{"formula": "ordered WVS₂.₅Te₁.₅", "sg": "P3m1", "case": "at the lattice parameters of W₂Mo₂S₅Te₃", "xc": "rev-vdW-DF2", "density of states within about 0.4 eV of the Fermi level [states/eV per atom]": 0.363, "spin polarisation near the Fermi level [%]": -21.38, "largest spin moment on one atom [μB]": 0.674}
{"formula": "ordered In₀.₈Ga₀.₂N", "sg": "I4/m", "case": "uniaxially strained by -1.6% along [100]", "xc": "HSE06 hybrid DFT", "volume [Å³/atom]": 12}
{"formula": "Ag₃Cu₃Al", "sg": "R3m", "xc": "EAM (force field)", "elastic constant C44 [GPa]": 31.41, "Poisson's ratio (Hill average)": 0.361, "longitudinal speed of sound in a polycrystal [km/s]": 4.335, "transverse speed of sound in a polycrystal [km/s]": 2.020, "elastic Debye temperature [K]": 273.9}
{"formula": "Pb₇SnS₆Se₂", "sg": "C2/m", "xc": "r2SCAN meta-GGA", "remark": "doubtful", "electron effective mass [m_e]": 0.16}
{"formula": "PtCuAl", "sg": "Imma", "xc": "r2SCAN meta-GGA", "density of states within about 0.2 eV of the Fermi level [states/eV per atom]": 0.366}
{"formula": "IrGe₄", "sg": "P3₁21", "case": "uniaxially strained by +2% along [112̄0]", "xc": "HSE06 hybrid DFT", "density of states within about 0.4 eV of the Fermi level [states/eV per atom]": 0.158, "energy relative to the unstrained cell [meV/atom]": 3.261, "uniaxial stress, positive in tension [GPa]": 3.109}
{"formula": "Ca4AgTiN2", "sg": "Amm2", "case": "on the lattice of Ca4AgSnN2", "xc": "GGA-PBEsol", "density of states within about 0.2 eV of the Fermi level [states/eV per atom]": 0.533, "spin polarisation near the Fermi level [%]": 39.95, "largest spin moment on one atom [μB]": 1.667}
{"formula": "VCoNiSi₃", "sg": "R3m", "xc": "r2SCAN meta-GGA", "volume [Å³/atom]": 13}
{"formula": "C₂Cl₄N₃P", "sg": "Cmcm", "case": "at p = 0.5 GPa", "xc": "r2SCAN+D3(BJ)", "hole mass (harmonic mean over directions) [m_e]": 1.702}
{"formula": "ordered Rb₀.₅K₀.₅PbSb", "sg": "P3m1", "xc": "M06-SX", "calculated smallest direct gap [eV]": 0.862}
{"formula": "TiMo", "sg": "Fd3̄m", "xc": "EAM (force field)", "shear modulus (Hill average) [GPa]": 71.44, "Young's modulus (Hill average) [GPa]": 186.2, "elastic constant C11 [GPa]": 222.0, "elastic constant C12 [GPa]": 125.9, "elastic constant C44 [GPa]": 93.18, "Poisson's ratio (Hill average)": 0.303}
{"formula": "ordered HfFeIrAl₀.₅Ga₀.₅", "sg": "P4̄m2", "xc": "HSE06 hybrid DFT", "calculated band gap [eV]": 1.3}